Calculated properties

Crystal & System & Method & Bader net atomic charge of the reacting W at the saddle point [e] & Bader net atomic charge of the reacting Hf at the saddle point [e] & Bader net atomic charge of the reacting Cl at the saddle point [e] \\
\hline
W(110) (clean surface) & reaction HfCl4 → HfCl3* + Cl* at a full inhibitor layer of acetone (bound by acetone → C3H5O* + ½ H2; 4.7 per nm²), 1.48 nm² cell & r2SCAN+rVV10 & 0.29 & 2.43 & -0.65 \\